ordered GaSb<sub>0.2</sub>As<sub>0.8</sub> (space group R3m) by GFN1-xTB (tight binding) (remark: without LO-TO splitting) -> maximum zone-center phonon frequency (no LO-TO splitting) 243 cm⁻¹
ordered Ge<sub>0.75</sub>Si<sub>0.25</sub> (space group P-6m2), under uniaxial strain of +2% in the [0001] direction by DFT-PBEsol (remark: without LO-TO splitting) -> maximum zone-center phonon frequency (no LO-TO splitting) 438 cm⁻¹
Pb3SnTi2O9 (space group P4/mmm) by MACE-MPA-0+D3(BJ) (machine-learned potential) (remark: without LO-TO splitting) -> maximum zone-center phonon frequency (no LO-TO splitting) 765 cm⁻¹
hcp Ru (space group P63/mmc), -3.6% biaxial strain in the (11-20) plane by GFN1-xTB (tight binding) (remark: without LO-TO splitting) -> maximum zone-center phonon frequency (no LO-TO splitting) 282 cm⁻¹
4H-germanium (space group P6<sub>3</sub>/mmc), +3.6% shear deformation between [1-100] and [11-20] by GFN1-xTB (tight binding) (remark: without LO-TO splitting) -> maximum zone-center phonon frequency (no LO-TO splitting) 233 cm⁻¹ [experiment: unstrained Ge (diamond, Fd-3m): highest zone-centre phonon 300.7 cm⁻¹ (single crystal, 298 K, Raman scattering)]
TiNb<sub>2</sub>CN<sub>2</sub> (space group I4mm) by PET-OMat-S (machine-learned potential) (remark: without LO-TO splitting) -> maximum zone-center phonon frequency (no LO-TO splitting) 606 cm⁻¹
L21 TiFe<sub>2</sub>Sn by PET-OMAD-S (machine-learned potential) (remark: without LO-TO splitting) -> maximum zone-center phonon frequency (no LO-TO splitting) 265 cm⁻¹
Sc<sub>2</sub>AlN<sub>3</sub> (space group I4/mmm), under uniaxial strain of +3% in the [110] direction by DFT-r2SCAN (remark: without LO-TO splitting) -> maximum zone-center phonon frequency (no LO-TO splitting) 746 cm⁻¹
CaCo<sub>2</sub>SnO<sub>6</sub> (space group R32) by MACE-MPA-0 (machine-learned potential) (remark: without LO-TO splitting) -> maximum zone-center phonon frequency (no LO-TO splitting) 524 cm⁻¹
In<sub>3</sub>AlGa<sub>2</sub>N<sub>6</sub> (space group P31m) by DFT-r2SCAN (remark: without LO-TO splitting) -> maximum zone-center phonon frequency (no LO-TO splitting) 709 cm⁻¹
CeOSe (space group F-43m) by SevenNet-0 (machine-learned potential) (remark: without LO-TO splitting) -> maximum zone-center phonon frequency (no LO-TO splitting) 211 cm⁻¹
Zn<sub>3</sub>AsSb (space group Pm-3m) by DFT-PBEsol (remark: without LO-TO splitting) -> maximum zone-center phonon frequency (no LO-TO splitting) 299 cm⁻¹
rock-salt LuS (space group Fm-3m) by revPBE (remark: without LO-TO splitting) -> maximum zone-center phonon frequency (no LO-TO splitting) 265 cm⁻¹
ordered Mg<sub>0.5</sub>Cd<sub>0.5</sub> (space group Pm-3m) by PET-OMat-S (machine-learned potential) (remark: without LO-TO splitting) -> maximum zone-center phonon frequency (no LO-TO splitting) 173 cm⁻¹
Al4PSb3 (space group Pmm2) by DFT-PBEsol (remark: without LO-TO splitting) -> maximum zone-center phonon frequency (no LO-TO splitting) 393 cm⁻¹
ordered InP<sub>0.5</sub>Sb<sub>0.5</sub> (space group P-4m2) by PET-MAD-S 1.6 (machine-learned potential) (remark: without LO-TO splitting) -> maximum zone-center phonon frequency (no LO-TO splitting) 295 cm⁻¹
ordered In<sub>0.75</sub>Ga<sub>0.25</sub>Se (space group Cm) by PBE+D3(BJ) (remark: without LO-TO splitting) -> maximum zone-center phonon frequency (no LO-TO splitting) 253 cm⁻¹
CoBrCl, sheet, +1% biaxial strain in its plane by MACE-MPA-0 (machine-learned potential) (remark: without LO-TO splitting) -> maximum zone-center phonon frequency (no LO-TO splitting) 197 cm⁻¹
2H-silver, under uniaxial strain of +0.5% in the [0001] direction by EAM (force field) (remark: without LO-TO splitting) -> maximum zone-center phonon frequency (no LO-TO splitting) 163 cm⁻¹
LiAlS<sub>2</sub> (lithium aluminum disulfide) (space group P3m1) by r2SCAN+D3(BJ) (remark: without LO-TO splitting) -> maximum zone-center phonon frequency (no LO-TO splitting) 576 cm⁻¹
WS<sub>2</sub> (tungsten disulfide), 2D form by revPBE (remark: without LO-TO splitting) -> maximum zone-center phonon frequency (no LO-TO splitting) 423 cm⁻¹
ZrNbSi2 (space group Pmmm), at 10 GPa by DFT-PBE (remark: without LO-TO splitting) -> maximum zone-center phonon frequency (no LO-TO splitting) 412 cm⁻¹
TiTaAl<sub>2</sub> (space group Pmmm) by DFT-PBE (remark: without LO-TO splitting) -> maximum zone-center phonon frequency (no LO-TO splitting) 312 cm⁻¹
Sr<sub>2</sub>BiTaO<sub>6</sub> (space group P2<sub>1</sub>/c) by MACE-MPA-0+D3(BJ) (machine-learned potential) (remark: without LO-TO splitting) -> maximum zone-center phonon frequency (no LO-TO splitting) 726 cm⁻¹
CdMgSSe (space group P3m1) by DFT-PBEsol (remark: without LO-TO splitting) -> maximum zone-center phonon frequency (no LO-TO splitting) 313 cm⁻¹
L12 NbRu3 (space group Pm-3m), -0.8% biaxial strain in the (001) plane by PBE+D3(BJ) (remark: without LO-TO splitting) -> maximum zone-center phonon frequency (no LO-TO splitting) 219 cm⁻¹
Mg<sub>2</sub>C<sub>2</sub>O<sub>3</sub>Se<sub>3</sub> (space group C2) by DFT-PBE (remark: without LO-TO splitting) -> maximum zone-center phonon frequency (no LO-TO splitting) 1655 cm⁻¹
Y<sub>3</sub>Sc<sub>4</sub>AlN<sub>8</sub> (space group Pmmm) by PET-OMat-S (machine-learned potential) (remark: without LO-TO splitting) -> maximum zone-center phonon frequency (no LO-TO splitting) 668 cm⁻¹
AlBN<sub>2</sub> (space group P-4m2), biaxially strained by -1.2% in the (001) plane by DFT (LDA) (remark: without LO-TO splitting) -> maximum zone-center phonon frequency (no LO-TO splitting) 969 cm⁻¹
1T-tin diselenide, uniaxial ε_[11-20] = +2.25%, ε<sub>⊥</sub> = 0 by revPBE+D3(BJ) (remark: without LO-TO splitting) -> maximum zone-center phonon frequency (no LO-TO splitting) 236 cm⁻¹
PdNi (space group P-6m2) by DFT-PBEsol (remark: without LO-TO splitting) -> maximum zone-center phonon frequency (no LO-TO splitting) 262 cm⁻¹
Nb<sub>3</sub>Mo<sub>2</sub>CN<sub>4</sub> (space group Amm2) by SevenNet-0 (machine-learned potential) (remark: without LO-TO splitting) -> maximum zone-center phonon frequency (no LO-TO splitting) 534 cm⁻¹